Computed values

Na<sub>3</sub>BI<sub>6</sub> (space group C2/m, monoclinic) / HSE06 / theoretical E<sub>g</sub>: 3.16 eV
AlPO4 (space group Cmmm) / DD-RSH-CAM / theoretical E<sub>g</sub>: 7.22 eV [measured: AlPO4 (phase not stated): optical gap = 8.1 eV]
Rb2Cu3SbF11 (space group Cm) / r2SCAN+U / theoretical E<sub>g</sub>: 2.09 eV
Cr2SiO4 (space group Fddd) / HSE06 / theoretical E<sub>g</sub>: 3.94 eV
lutetium oxide (Lu<sub>2</sub>O<sub>3</sub>) (space group R-3c, rhombohedral), spin-paired calculation / r2SCAN+U / theoretical E<sub>g</sub>: 4.60 eV [measured: Lu2O3 (cubic, Ia-3): band gap = 5.8 eV]
Na2YBe2Ni7Al12O36 (space group Pm) / r²SCAN / theoretical E<sub>g</sub>: 1.09 eV
SrGa<sub>2</sub>GeSiO<sub>8</sub> (space group P2<sub>1</sub>/c, monoclinic), start: r²SCAN / GW (G₀W₀@r2SCAN) / theoretical E<sub>g</sub>: 6.69 eV
MgVSiO<sub>4</sub> (space group Cmcm, orthorhombic) / HSE06 / theoretical E<sub>g</sub>: 2.88 eV
cadmoindite (cadmium indium sulfide) / HSE06 / theoretical E<sub>g</sub>: 2.22 eV [measured: band gap = 2.28 eV (300 K, indirect, absorption)]
Ag<sub>2</sub>TcBr<sub>6</sub> (space group P-31m, trigonal) / HSE06 / theoretical E<sub>g</sub>: 1.79 eV
HgMoSe<sub>2</sub> (space group P-6m2, hexagonal) / r2SCAN+rVV10 / theoretical E<sub>g</sub>: 0.50 eV
NbTeF<sub>2</sub> (space group C2/m, monoclinic) / r2SCAN+rVV10 / theoretical E<sub>g</sub>: 0.00 eV
NiCoMnMo<sub>4</sub>B<sub>7</sub>N<sub>7</sub>Se<sub>2</sub>S<sub>6</sub>Cl<sub>6</sub> (space group P3, trigonal) / r2SCAN+rVV10 / theoretical E<sub>g</sub>: 0.32 eV
SrCu<sub>4</sub>O<sub>3</sub> (space group Pmmm, orthorhombic) / r²SCAN / theoretical E<sub>g</sub>: 0.00 eV
Mn<sub>2</sub>FeRhSi (space group P2<sub>1</sub>, monoclinic) / r²SCAN / theoretical E<sub>g</sub>: 0.00 eV
AlRuO<sub>4</sub> (space group P2/c, monoclinic) / HSE06 / theoretical E<sub>g</sub>: 1.92 eV